DFT results

Task: estimate the r2SCAN meta-GGA result for Nb$_4$SnC$_2$Bi in P-6m2.
Answer: bandwidth of hyperbolic dispersion 0.00 eV and absorptive part ε$_2$ of the interband dielectric function averaged from 800 to 2500 nm 39

Task: estimate the r2SCAN meta-GGA result for Pt$_2$YSrP$_2$ in P-3m1.
Answer: bandwidth of hyperbolic dispersion 0.42 eV and absorptive part ε$_2$ of the interband dielectric function averaged from 800 to 2500 nm 22

Task: estimate the r2SCAN meta-GGA result for BaNi2Bi2 in I4/mmm.
Answer: bandwidth of hyperbolic dispersion 0.07 eV and absorptive part ε$_2$ of the interband dielectric function averaged from 800 to 2500 nm 24

Task: estimate the r2SCAN meta-GGA result for LaCuZn in Pmma.
Answer: bandwidth of hyperbolic dispersion 0.00 eV and absorptive part ε$_2$ of the interband dielectric function averaged from 800 to 2500 nm 50

Q: What does r2SCAN+rVV10 give for Bi$_2$Tl$_6$Cs in P4/mmm?
A: The bandwidth of hyperbolic dispersion is 0.00 eV and the absorptive part ε$_2$ of the interband dielectric function averaged from 800 to 2500 nm is 31.

Task: estimate the r2SCAN meta-GGA result for PdRh$_2$Sc$_3$ in P4/mmm.
Answer: bandwidth of hyperbolic dispersion 0.00 eV and absorptive part ε$_2$ of the interband dielectric function averaged from 800 to 2500 nm 35

Task: estimate the r2SCAN meta-GGA result for SrPdSi2 in Cmcm.
Answer: bandwidth of hyperbolic dispersion 0.00 eV and absorptive part ε$_2$ of the interband dielectric function averaged from 800 to 2500 nm 22

Task: estimate the r2SCAN meta-GGA result for Zn$_9$Au$_2$Zr$_3$ in Immm.
Answer: bandwidth of hyperbolic dispersion 0.00 eV and absorptive part ε$_2$ of the interband dielectric function averaged from 800 to 2500 nm 44

Q: What does r2SCAN meta-GGA give for Fe6Ge2P in P-62m?
A: The bandwidth of hyperbolic dispersion is 0.00 eV and the absorptive part ε$_2$ of the interband dielectric function averaged from 800 to 2500 nm is 37.

Q: What does r2SCAN meta-GGA give for Au$_4$Ba$_3$ in Cmcm?
A: The bandwidth of hyperbolic dispersion is 0.00 eV and the absorptive part ε$_2$ of the interband dielectric function averaged from 800 to 2500 nm is 24.

Q: What does r2SCAN meta-GGA give for NiMo$_3$Ti$_4$ in Pmmm?
A: The bandwidth of hyperbolic dispersion is 0.00 eV and the absorptive part ε$_2$ of the interband dielectric function averaged from 800 to 2500 nm is 54.

Q: What does r2SCAN meta-GGA give for NiCoSc in Imma?
A: The bandwidth of hyperbolic dispersion is 0.00 eV and the absorptive part ε$_2$ of the interband dielectric function averaged from 800 to 2500 nm is 49.

Q: What does r2SCAN meta-GGA give for Pd$_3$IrLa$_2$Ge$_4$ in P4mm?
A: The bandwidth of hyperbolic dispersion is 0.00 eV and the absorptive part ε$_2$ of the interband dielectric function averaged from 800 to 2500 nm is 40.

Task: estimate the r2SCAN meta-GGA result for FeNiCu in Imm2.
Answer: bandwidth of hyperbolic dispersion 0.00 eV and absorptive part ε$_2$ of the interband dielectric function averaged from 800 to 2500 nm 18

Task: estimate the r2SCAN+rVV10 result for Ag$_3$K$_4$Br$_{10}$ in I4/mmm.
Answer: bandwidth of hyperbolic dispersion 0.03 eV and absorptive part ε$_2$ of the interband dielectric function averaged from 800 to 2500 nm 7.9

Task: estimate the r2SCAN meta-GGA result for Mg5Au6Al in Immm.
Answer: bandwidth of hyperbolic dispersion 0.00 eV and absorptive part ε$_2$ of the interband dielectric function averaged from 800 to 2500 nm 35

Task: estimate the r2SCAN meta-GGA result for SrSn5 in Immm.
Answer: bandwidth of hyperbolic dispersion 0.00 eV and absorptive part ε$_2$ of the interband dielectric function averaged from 800 to 2500 nm 54

Task: estimate the r2SCAN meta-GGA result for Ga$_2$Au$_5$Ag in Immm.
Answer: bandwidth of hyperbolic dispersion 0.00 eV and absorptive part ε$_2$ of the interband dielectric function averaged from 800 to 2500 nm 36

Task: estimate the r2SCAN meta-GGA result for Zn$_2$RhHf$_3$ in P4/mmm.
Answer: bandwidth of hyperbolic dispersion 0.00 eV and absorptive part ε$_2$ of the interband dielectric function averaged from 800 to 2500 nm 33

Task: estimate the r2SCAN meta-GGA result for Cu$_2$Y in Imma.
Answer: bandwidth of hyperbolic dispersion 0.00 eV and absorptive part ε$_2$ of the interband dielectric function averaged from 800 to 2500 nm 48

Q: What does r2SCAN meta-GGA give for SnAlMg$_4$ in P4/mmm?
A: The bandwidth of hyperbolic dispersion is 0.00 eV and the absorptive part ε$_2$ of the interband dielectric function averaged from 800 to 2500 nm is 7.1.

Q: What does r2SCAN+U+rVV10 give for Tl2CrBr4 in I4/mmm?
A: The bandwidth of hyperbolic dispersion is 0.30 eV and the absorptive part ε$_2$ of the interband dielectric function averaged from 800 to 2500 nm is 1.3.

Task: estimate the r2SCAN meta-GGA result for In$_5$Mg$_3$Ba$_2$ in P-4m2.
Answer: bandwidth of hyperbolic dispersion 0.00 eV and absorptive part ε$_2$ of the interband dielectric function averaged from 800 to 2500 nm 21

Q: What does r2SCAN meta-GGA give for BiSnRh$_2$Sr in P4/nmm?
A: The bandwidth of hyperbolic dispersion is 0.00 eV and the absorptive part ε$_2$ of the interband dielectric function averaged from 800 to 2500 nm is 32.

Task: estimate the r2SCAN meta-GGA result for Ni$_{12}$Y$_2$P$_7$ in P-6.
Answer: bandwidth of hyperbolic dispersion 0.00 eV and absorptive part ε$_2$ of the interband dielectric function averaged from 800 to 2500 nm 41

Q: What does r2SCAN meta-GGA give for V$_4$SiC$_2$S in P-6m2?
A: The bandwidth of hyperbolic dispersion is 0.00 eV and the absorptive part ε$_2$ of the interband dielectric function averaged from 800 to 2500 nm is 45.

Task: estimate the r2SCAN meta-GGA result for Ti2PSe in R3m.
Answer: bandwidth of hyperbolic dispersion 0.00 eV and absorptive part ε$_2$ of the interband dielectric function averaged from 800 to 2500 nm 28

Task: estimate the r2SCAN meta-GGA result for Cu$_5$Ge$_2$ in Cmcm.
Answer: bandwidth of hyperbolic dispersion 0.00 eV and absorptive part ε$_2$ of the interband dielectric function averaged from 800 to 2500 nm 44

Q: What does r2SCAN meta-GGA give for MgPt2Zn2 in C2/m?
A: The bandwidth of hyperbolic dispersion is 0.00 eV and the absorptive part ε$_2$ of the interband dielectric function averaged from 800 to 2500 nm is 23.

Task: estimate the r2SCAN meta-GGA result for In$_2$CuMg$_2$ in Ibam.
Answer: bandwidth of hyperbolic dispersion 0.00 eV and absorptive part ε$_2$ of the interband dielectric function averaged from 800 to 2500 nm 77

Q: What does r2SCAN meta-GGA give for PbPdNa$_2$ in C2/m?
A: The bandwidth of hyperbolic dispersion is 0.00 eV and the absorptive part ε$_2$ of the interband dielectric function averaged from 800 to 2500 nm is 25.

Task: estimate the r2SCAN meta-GGA result for Cu$_8$PdSc$_3$ in P3m1.
Answer: bandwidth of hyperbolic dispersion 0.00 eV and absorptive part ε$_2$ of the interband dielectric function averaged from 800 to 2500 nm 48